DFT results

[PBEsol] NiP2Ta (space group Pnma, No. 62), r2SCAN-relaxed structure, b < a < c: product ρλ of resistivity and mean free path (constant mean free path, along a) = 20.6 ×10⁻¹⁶ Ω m², product ρλ of resistivity and mean free path (constant mean free path, along b) = 23.5 ×10⁻¹⁶ Ω m², product ρλ of resistivity and mean free path (constant mean free path, along c) = 34.0 ×10⁻¹⁶ Ω m², product ρλ of resistivity and mean free path (constant mean free path, from the conductivity's mean over directions) = 24.9 ×10⁻¹⁶ Ω m²
[r2SCAN] L12 Pt3Zr (space group Pm-3m, No. 221), after r2SCAN structural relaxation: product ρλ of resistivity and mean free path (constant mean free path) = 62.2 ×10⁻¹⁶ Ω m²
[PBEsol] HfNi3 (space group R-3m), r2SCAN structure: product ρλ of resistivity and mean free path (constant mean free path, along a) = 52.5 ×10⁻¹⁶ Ω m², product ρλ of resistivity and mean free path (constant mean free path, along c) = 23.8 ×10⁻¹⁶ Ω m², product ρλ of resistivity and mean free path (constant mean free path, from the conductivity's mean over directions) = 37.4 ×10⁻¹⁶ Ω m²
[r²SCAN with spin–orbit coupling] pyrite-type PdSb2, after r2SCAN structural relaxation: product ρλ of resistivity and mean free path (constant mean free path) = 33.3 ×10⁻¹⁶ Ω m²
[r2SCAN] IrCuAl2 (space group Cmme), r2SCAN structure, axes a < c < b: product ρλ of resistivity and mean free path (constant mean free path, along a) = 55.6 ×10⁻¹⁶ Ω m², product ρλ of resistivity and mean free path (constant mean free path, along b) = 71.0 ×10⁻¹⁶ Ω m², product ρλ of resistivity and mean free path (constant mean free path, along c) = 127 ×10⁻¹⁶ Ω m², product ρλ of resistivity and mean free path (constant mean free path, from the conductivity's mean over directions) = 75.1 ×10⁻¹⁶ Ω m²
[PBEsol] Ag2Sc (space group I4/mmm, No. 139), after r2SCAN structural relaxation: product ρλ of resistivity and mean free path (constant mean free path, along a) = 15.8 ×10⁻¹⁶ Ω m², product ρλ of resistivity and mean free path (constant mean free path, along c) = 16.6 ×10⁻¹⁶ Ω m², product ρλ of resistivity and mean free path (constant mean free path, from the conductivity's mean over directions) = 16.1 ×10⁻¹⁶ Ω m²
[r2SCAN] Bi3Rh (space group Pnma, No. 62), r2SCAN-relaxed structure, b < a < c (remark: without dispersion, so weakly bound layers or chains may lie too far apart): product ρλ of resistivity and mean free path (constant mean free path, along a) = 32.0 ×10⁻¹⁶ Ω m², product ρλ of resistivity and mean free path (constant mean free path, along b) = 15.3 ×10⁻¹⁶ Ω m², product ρλ of resistivity and mean free path (constant mean free path, along c) = 28.4 ×10⁻¹⁶ Ω m², product ρλ of resistivity and mean free path (constant mean free path, from the conductivity's mean over directions) = 22.8 ×10⁻¹⁶ Ω m²
[r²SCAN with spin–orbit coupling] Au2InGa2 (space group P63/mmc) (remark: not checked against measurements): product ρλ of resistivity and mean free path (constant mean free path, along a) = 10.6 ×10⁻¹⁶ Ω m², product ρλ of resistivity and mean free path (constant mean free path, along c) = 22.6 ×10⁻¹⁶ Ω m², product ρλ of resistivity and mean free path (constant mean free path, averaged over directions) = 12.9 ×10⁻¹⁶ Ω m²
[HSE06] L12 InMg3 (remark: not checked against measurements): product ρλ of resistivity and mean free path (constant mean free path) = 9.33 ×10⁻¹⁶ Ω m²
[PBEsol] LiIrGa2 (space group Fm-3m), r2SCAN structure: product ρλ of resistivity and mean free path (constant mean free path) = 8.09 ×10⁻¹⁶ Ω m²
[HSE06] MgNi2Sn (space group Fm-3m, No. 225), after r2SCAN structural relaxation: product ρλ of resistivity and mean free path (constant mean free path) = 8.19 ×10⁻¹⁶ Ω m²
[HSE06] CRu3Zr (space group Pm-3m, No. 221), after r2SCAN structural relaxation: product ρλ of resistivity and mean free path (constant mean free path) = 19.5 ×10⁻¹⁶ Ω m²